Calculations on La₂NiBi (space group Pnma) with r2SCAN+rVV10 yield a magnetic moment per atom of 0.00 Bohr magnetons per atom.
Calculations on CrPd₁₅In₄ (space group P4/mmm) with DFT-r2SCAN yield a magnetic moment per atom of 0.00 Bohr magnetons per atom.
Calculations on NaEuBO₃ (space group C2/m) with DFT-r2SCAN yield a magnetic moment per atom of 1.17 Bohr magnetons per atom.
With r2SCAN+U, we obtain for Sr₂NiAsO₆ (space group Fm-3m) a magnetic moment per atom of 0.30 Bohr magnetons per atom.
With DFT-r2SCAN, we obtain for FePt₂Cu₂ (space group C2/m) a magnetic moment per atom of 0.76 Bohr magnetons per atom.
Calculations on Fr2NiI4 (space group P21/m) with r2SCAN+U+rVV10 yield a magnetic moment per atom of 0.00 Bohr magnetons per atom.
With DFT-r2SCAN, we obtain for Mn₂₂FeC₆ (space group Fm-3m) a magnetic moment per atom of 0.06 Bohr magnetons per atom.
With DFT-r2SCAN, we obtain for YZr₂Co₉ (space group R-3m) a magnetic moment per atom of 0.96 Bohr magnetons per atom.
With DFT-r2SCAN, we obtain for La5Sn3Cl (space group P63/mcm) a magnetic moment per atom of 0.22 Bohr magnetons per atom.
With r2SCAN+U, we obtain for InWO₂ (space group C2/m) a magnetic moment per atom of 0.00 Bohr magnetons per atom.
With DFT-r2SCAN, we obtain for KCaZnF₆ (space group Imma) a magnetic moment per atom of 0.00 Bohr magnetons per atom.
With DFT-r2SCAN, we obtain for Ti₃Co₂Ag (space group P4/mmm) a magnetic moment per atom of 0.48 Bohr magnetons per atom.
Calculations on Li₃TiF₈ (space group Cmcm) with DFT-r2SCAN yield a magnetic moment per atom of 0.08 Bohr magnetons per atom.
With DFT-r2SCAN, we obtain for Y3CoAg (space group P-1) a magnetic moment per atom of 0.00 Bohr magnetons per atom.
With DFT-r2SCAN, we obtain for Na₂LiPdF₆ (space group P2₁/c) a magnetic moment per atom of 0.10 Bohr magnetons per atom.
With r2SCAN+U, we obtain for MnTi₃Sb₂(PO₄)₆ (space group P1) a magnetic moment per atom of 0.08 Bohr magnetons per atom.